Calculated properties

compound  symmetry  system  theory  remark  result
Mg₅Hg₃S₄Se₄  R3m, #160  under biaxial strain of +1.5% in the (0001) plane  PET-OMAD-S (machine-learned potential)  -  strain energy per atom 2.992 meV per atom; mean in-plane stress σ∥ (positive = tensile) 1.234 GPa
BeCd₄Se₂Te₃  Cm, #8  uniaxial ε_[001] = +2%, ε⊥ = 0  DFT-r2SCAN  -  strain energy per atom 1.989 meV per atom; σ_uniaxial (tensile > 0) 1.250 GPa
Al₃PAs₂  P3m1, #156  under biaxial strain of +1.2% in the (0001) plane  PBE+D3(BJ)  -  strain energy per atom 3.274 meV per atom; mean in-plane stress σ∥ (positive = tensile) 1.980 GPa
SnGe₇  Cm, #8  +2% (001) biaxial strain, out-of-plane dimension fixed  GFN1-xTB (tight binding)  -  strain energy per atom 9.303 meV per atom; mean in-plane stress σ∥ (positive = tensile) 2.803 GPa
Zn₂Hg₂Se₃Te  Pm, #6  uniaxially strained by +2.4% along [100]  Stillinger-Weber (force field)  -  strain energy per atom 3.387 meV per atom; σ_uniaxial (tensile > 0) 1.725 GPa
Sr2HfZrO6  P21/c  +2.4% biaxial strain in the (001) plane, other dimensions held  DFT-r2SCAN  -  strain energy per atom 17.68 meV per atom; mean in-plane stress σ∥ (positive = tensile) 8.432 GPa
MgZnSiO₄  Imma, #74  under biaxial strain of -0.8% in the (001) plane  MACE-MPA-0 (machine-learned potential)  -  strain energy per atom 0.796 meV per atom; mean in-plane stress σ∥ (positive = tensile) -1.581 GPa
Ge₃Sn₃N₈  P6̄, #174  +2.4% (0001) biaxial strain, out-of-plane dimension fixed  PET-MAD-S 1.6 (machine-learned potential)  -  strain energy per atom 14.59 meV per atom; mean in-plane stress σ∥ (positive = tensile) 6.792 GPa
HfZr₂O₆  C2, #5  uniaxially strained by +2.4% along [100]  DFT-PBEsol  -  strain energy per atom 1.610 meV per atom; σ_uniaxial (tensile > 0) 0.994 GPa
WMoCuAl₅  P4/mmm, #123  under biaxial strain of -1.5% in the (110) plane  EAM (force field)  -  strain energy per atom 4.388 meV per atom; mean in-plane stress σ∥ (positive = tensile) -2.961 GPa
MnP-type palladium monosilicide  Pnma, #62  +4.5% (010) biaxial strain, out-of-plane dimension fixed  PET-OMat-S (machine-learned potential)  -  strain energy per atom 53.93 meV per atom; mean in-plane stress σ∥ (positive = tensile) 11.46 GPa
NbW₃Se₆Te₂  Pm, #6  uniaxial ε_[010] = +1.6%, ε⊥ = 0  optB88-vdW  -  strain energy per atom 2.734 meV per atom; σ_uniaxial (tensile > 0) 2.296 GPa
TaMoS₄  -  sheet, ε_biax = +1.5% in plane  MACE-MPA-0 (machine-learned potential)  -  strain energy per atom 6.154 meV per atom; mean normal membrane stress (tension positive) 2.020 N/m
PtZnSeTe  P4/mmm, #123  uniaxially strained by -2.4% along [110]  DFT-r2SCAN  doubtful  strain energy per atom 7.542 meV per atom
Pb2HfSnO6  I4/m  -1.6% biaxial strain in the (100) plane  DFT-PBEsol  -  strain energy per atom 7.158 meV per atom; mean in-plane stress σ∥ (positive = tensile) -5.169 GPa
AgSbSe2  P4/mmm  +1.5% uniaxial strain along [110], other dimensions held  PET-OMat-S (machine-learned potential)  -  strain energy per atom 1.619 meV per atom; σ_uniaxial (tensile > 0) 1.413 GPa
sodium tellurite  Pma2, #28  uniaxially strained by +0.75% along [100]  DFT-PBE  doubtful: it includes the strain energy of another functional's geometry  strain energy per atom -0.448 meV per atom
Ruddlesden–Popper bilayer strontium ruthenate  I4/mmm, #139  uniaxial ε_[001] = -3.6%, ε⊥ = 0  MACE-MPA-0 (machine-learned potential)  -  strain energy per atom 12.78 meV per atom; σ_uniaxial (tensile > 0) -8.858 GPa
Pt₃Ag  Cmmm, #65  uniaxially strained by -1% along [001]  EAM (force field)  -  strain energy per atom 0.987 meV per atom; σ_uniaxial (tensile > 0) -2.128 GPa
ZrTi₂Nb₂N₅  R3m, #160  uniaxially strained by -1.2% along [0001]  DFT-r2SCAN  -  strain energy per atom 1.446 meV per atom; σ_uniaxial (tensile > 0) -3.329 GPa
CdZn₉  Amm2, #38  +1.5% (001) biaxial strain, out-of-plane dimension fixed  DFT-r2SCAN  doubtful  strain energy per atom 3.709 meV per atom
AgCuCl₂  P3m1, #156  under biaxial strain of +2.4% in the (0001) plane  MACE-MPA-0+D3(BJ) (machine-learned potential)  -  strain energy per atom 2.072 meV per atom; mean in-plane stress σ∥ (positive = tensile) 0.642 GPa
CuMnO2  C2/m  +0.75% uniaxial strain along [010]  SevenNet-l3i5 (machine-learned potential)  -  strain energy per atom 0.315 meV per atom; σ_uniaxial (tensile > 0) 1.103 GPa
Li8WO6  R-3  -3% biaxial strain in the (0001) plane  MACE-MPA-0 (machine-learned potential)  -  strain energy per atom 11.17 meV per atom; mean in-plane stress σ∥ (positive = tensile) -6.794 GPa